DFT results

crystal	system	method	remark	transition-state Bader charge of the reacting Ti atom [e]	transition-state Bader charge of the reacting Ru atom [e]	transition-state Bader charge of the reacting O atom [e]
bare TiN(100) surface	reaction RuO4 → RuO3* + O* at a full inhibitor layer of hexanethiol (bound by HexSH → C6H13S* + ½ H2; 5.6 per nm²), supercell area of 1.78 nm²	r2SCAN+rVV10	its electronic state is in doubt; other bonds change too; the inhibitors move aside, over an unknown barrier	2.04	1.69	-0.97